Calculated properties

With ωB97M-V//ωB97X-D3(BJ), we obtain for gaseous Mo(NtBu)F (name: (tert-butylimido)fluoromolybdenum) (remark: not checked against measurements) a vertical ionization energy of 7.75 eV, an adiabatic ionization energy of 7.46 eV, a vertical electron affinity of 1.13 eV, an adiabatic electron affinity of 1.22 eV and an anion vertical detachment energy of 1.24 eV. With B2GP-PLYP-D3(BJ)//ωB97X-D3(BJ), we obtain for gaseous SiMeI3 (name: triiodo(methyl)silane) (remark: not checked against measurements) a vertical ionization energy of 9.11 eV, an adiabatic ionization energy (the cation is rearranged) of 8.93 eV, a vertical electron affinity of 0.13 eV, an adiabatic electron affinity of 1.26 eV and an anion vertical detachment energy of 2.34 eV. With ωB97M-V//ωB97X-D3(BJ), we obtain for gaseous GeMeF (name: fluoro(methyl)germanium) (remark: not checked against measurements) a vertical ionization energy of 9.28 eV, an adiabatic ionization energy of 9.02 eV, a vertical electron affinity of 0.45 eV, an adiabatic electron affinity of 0.58 eV and an anion vertical detachment energy of 0.68 eV. With ωB97M-V//ωB97X-D3(BJ), we obtain for gaseous NF2 (name: nitrogen difluoride) (remark: not checked against measurements) a vertical ionization energy of 12.02 eV, an adiabatic ionization energy of 11.53 eV, a vertical electron affinity of 0.47 eV, an adiabatic electron affinity of 1.09 eV and an anion vertical detachment energy of 1.65 eV. Calculations on gaseous [AlF3]2 (name: aluminium trifluoride dimer) with ωB97M-V//ωB97X-D3(BJ) (remark: unsure, as CCSD(T) disagrees) yield a vertical ionization energy of 14.90 eV and an adiabatic ionization energy of 13.57 eV. With r²SCAN-D4//ωB97X-D3(BJ), we obtain for gaseous NbF4Cl (name: chlorotetrafluoroniobium) (remark: not checked against measurements) a vertical ionization energy of 12.69 eV, an adiabatic ionization energy of 11.26 eV, a vertical electron affinity of 1.29 eV, an adiabatic electron affinity of 2.04 eV and an anion vertical detachment energy of 2.52 eV. With PBE0-D3(BJ)//ωB97X-D3(BJ), we obtain for gaseous CuI2 (name: copper diiodide) (remark: the double hybrid and the other functionals disagree; includes a large, rough spin-orbit shift) a vertical ionization energy of 8.96 eV. With PBE0-D3(BJ)//ωB97X-D3(BJ), we obtain for gaseous Hf(SH)2 (name: bis(sulfanyl)hafnium) (remark: not checked against measurements) a vertical ionization energy of 7.46 eV, an adiabatic ionization energy of 6.95 eV, a vertical electron affinity of 1.13 eV, an adiabatic electron affinity of 1.20 eV and an anion vertical detachment energy of 1.30 eV. Calculations on gaseous CH2FCF2 (name: 1,1,2-trifluoroethyl radical) with B2GP-PLYP-D3(BJ)//ωB97X-D3(BJ) (remark: not checked against measurements) yield a vertical ionization energy of 9.85 eV, a vertical electron affinity of 0.21 eV, an adiabatic electron affinity (the anion is in loosely held pieces) of 2.20 eV and an anion vertical detachment energy (the anion is in loosely held pieces) of 4.43 eV. Calculations on gaseous RuF2(NH2) (name: amidodifluororuthenium) with PBE0-D3(BJ)//ωB97X-D3(BJ) (remark: not checked against measurements; a ground state's spin is unsure) yield a vertical ionization energy of 8.98 eV, an adiabatic ionization energy of 8.71 eV, a vertical electron affinity of 1.24 eV and an adiabatic electron affinity of 1.93 eV. With B2GP-PLYP-D3(BJ)//ωB97X-D3(BJ), we obtain for gaseous c-C4HF7 (name: heptafluorocyclobutane) a vertical ionization energy of 12.01 eV. With ωB97M-V//ωB97X-D3(BJ), we obtain for gaseous IrI (name: iridium monoiodide) (remark: not checked against measurements) a vertical ionization energy of 8.59 eV. Calculations on gaseous AlBr2I (name: dibromoiodoaluminium) with B2GP-PLYP-D3(BJ)//ωB97X-D3(BJ) yield a vertical ionization energy of 10.07 eV and an adiabatic ionization energy of 9.77 eV. With B2GP-PLYP-D3(BJ)//ωB97X-D3(BJ), we obtain for gaseous IrO (name: iridium monoxide) (remark: not checked against measurements; a ground state's spin is unsure) a vertical ionization energy of 9.45 eV and an adiabatic ionization energy of 9.46 eV. With r²SCAN-D4//ωB97X-D3(BJ), we obtain for gaseous Nb(NH2)5 (name: pentaamidoniobium) (remark: not checked against measurements) a vertical ionization energy of 7.87 eV, an adiabatic ionization energy of 7.33 eV, an adiabatic electron affinity of 0.44 eV and an anion vertical detachment energy of 0.95 eV. Calculations on gaseous AlMe(NH3) (name: ammine(methyl)aluminium) with PBE0-D3(BJ)//ωB97X-D3(BJ) (remark: not checked against measurements) yield a vertical ionization energy of 6.44 eV and an adiabatic ionization energy of 6.14 eV. With PBE0-D3(BJ)//ωB97X-D3(BJ), we obtain for gaseous Mo(EtCp)2 (name: bis(ethylcyclopentadienyl)molybdenum) a vertical ionization energy of 5.69 eV and an adiabatic ionization energy of 5.59 eV. With B2GP-PLYP-D3(BJ)//ωB97X-D3(BJ), we obtain for gaseous RhCp(thf) (name: (cyclopentadienyl)(tetrahydrofuran)rhodium) (remark: not checked against measurements) a vertical ionization energy of 5.89 eV and an adiabatic ionization energy of 5.37 eV. With ωB97M-V//ωB97X-D3(BJ), we obtain for gaseous Mo(CO)5(PH3) (name: pentacarbonyl(phosphine)molybdenum) (remark: not checked against measurements) a vertical ionization energy of 7.86 eV and a vertical electron affinity of 0.02 eV. Calculations on gaseous Ni(dmamp)2 (name: bis(1-dimethylamino-2-methyl-2-propoxo)nickel) with B2GP-PLYP-D3(BJ)//ωB97X-D3(BJ) (remark: not checked against measurements; spin-contaminated) yield a vertical ionization energy of 6.65 eV. With B2GP-PLYP-D3(BJ)//ωB97X-D3(BJ), we obtain for gaseous Ru(C2Me2)(CO)4 (name: (2-butyne)tetracarbonylruthenium) (remark: not checked against measurements) a vertical ionization energy of 8.28 eV, an adiabatic ionization energy of 7.37 eV, an adiabatic electron affinity (the anion is in loosely held pieces) of 0.99 eV and an anion vertical detachment energy (the anion is in loosely held pieces) of 2.57 eV. With r²SCAN-D4//ωB97X-D3(BJ), we obtain for gaseous GaMe2(OEt) (name: ethoxodimethylgallium) (remark: not checked against measurements) a vertical ionization energy of 9.07 eV and an adiabatic ionization energy of 8.42 eV. With B2GP-PLYP-D3(BJ)//ωB97X-D3(BJ), we obtain for gaseous HfH3(SH) (name: trihydrido(sulfanyl)hafnium) (remark: not checked against measurements) a vertical ionization energy of 10.46 eV, an adiabatic ionization energy (the cation is rearranged) of 8.82 eV, a vertical electron affinity of 0.31 eV, an adiabatic electron affinity of 0.67 eV and an anion vertical detachment energy of 1.01 eV. Calculations on gaseous GaO(OH) (name: hydroxooxogallium) with CCSD(T)//ωB97X-D3(BJ) (remark: not checked against measurements) yield a vertical ionization energy of 10.35 eV, an adiabatic ionization energy of 10.11 eV, a vertical electron affinity of 0.60 eV and an adiabatic electron affinity of 1.22 eV.